{"compound": "SnAl₃Ga₂Ba₅", "space_group": "P6̄m2", "system": "(0001) face, Ba termination above BaGa", "method": "r²SCAN", "work function φ [eV]": 2.20}
{"compound": "IrRh₃Ge₄", "space_group": "Pm", "system": "(001) face, Ge termination above Rh and Ir", "method": "r²SCAN", "work function φ [eV]": 4.63}
{"compound": "YbNdS₃", "space_group": "Cmcm", "system": "(100) face, YbNdS3 termination above YbNdS3", "method": "r²SCAN", "work function φ [eV]": 5.03}
{"compound": "Sc3MgIn4", "space_group": "I4/mmm", "system": "(001) surface, ending in 2 In over Sc", "method": "r²SCAN", "work function φ [eV]": 4.04}
{"compound": "YNiSn", "space_group": "Pnma", "system": "(101) surface, ending in Y over YNiSn", "method": "r²SCAN", "work function φ [eV]": 3.18}
{"compound": "ZnV₄GeC₂", "space_group": "P6̄m2", "system": "(0001) face, Zn termination above V", "method": "r²SCAN", "work function φ [eV]": 4.35}
{"compound": "Ba2Pd4AgSb3", "space_group": "P-4m2", "system": "(100) surface, ending in BaPd2Sb2 over BaPd2AgSb", "method": "r²SCAN", "work function φ [eV]": 3.87}
{"compound": "ZnPdPr", "space_group": "P6̄2m", "system": "(101̄0) face, Pd termination above Pr", "method": "r²SCAN", "work function φ [eV]": 3.46}
{"compound": "In₂Cu₂Pd₂TiHf", "space_group": "P4̄m2", "system": "(101) face, a half layer of Cu termination above HfTi", "method": "r²SCAN", "work function φ [eV]": 4.00}
{"compound": "InPd₂La", "space_group": "P6₃/mmc", "system": "(101̄0) face, a half layer of In termination above LaPd₂", "method": "r²SCAN", "work function φ [eV]": 3.63}
{"compound": "Cu₂AgSbTe₄", "space_group": "I4̄2m", "system": "(001) face, a half layer of Cu termination above 2 Te", "method": "r2SCAN+rVV10", "work function φ [eV]": 4.79}
{"compound": "GeV4Se8", "space_group": "I-4m2", "system": "(110) surface, ending in 2 Se over 2 Se and 2 V", "method": "r²SCAN", "work function φ [eV]": 5.09}